crystal	case	theory	remark	result
amorphous gallium zinc oxide with an atomic Ga:Zn ratio of 5:1	Ga atom (bonded to 5 O at 1.88 to 2.02 Å) (the higher in coupling of 2 such), defect-free quenched configuration #8	LAK on r2SCAN geometries	such values missed their lab check; a learned potential made the glass	NQCC C_Q for Ga-71 27.6 MHz
amorphous indium gallium oxide with an atomic In:Ga ratio of 1:5	Ga atom (with a share of the trapped electrons; neighbours O at 1.95, 1.96, 1.97 and 2.01 Å; nearest metal Ga at 2.50 Å; 1.85 Å from the defect) at an O vacancy (charge 0; the missing O was bonded to 4 Ga; nearest metals Ga at 1.9 Å, Ga at 1.9 Å, Ga at 2.4 Å, Ga at 2.8 Å and Ga at 3.1 Å)	LAK on r2SCAN geometries	such values missed their lab check; a learned potential made the glass; includes a lasting rearrangement of the glass	NQCC C_Q for Ga-71 23.5 MHz; quadrupolar asymmetry 0.24